Simulation summary

Task: estimate the r²SCAN result for an O vacancy holding one H (charge 0; as H on metal; the missing O was bonded to 3 In and 1 Zn; nearest metals In at 1.8 Å, Zn at 2.2 Å, In at 2.5 Å, In at 2.7 Å and In at 2.8 Å) in amorphous InGaZnO₄ with a low mass density of 5.53 g cm⁻³ (remark: not checked against measurements; a learned potential made the glass; it may ionize in a larger cell; this form is never the stable one in HSE06).
Answer: rms EPR linewidth ΔB_rms (whole pattern, In, Ga and H hyperfine structure) 259.8 mT, rms width of the whole ESR spectrum from In, Ga and H hyperfine coupling with the dominant nucleus omitted 19.0 mT and normalized participation ratio of the spin density (~170-atom cell) 0.047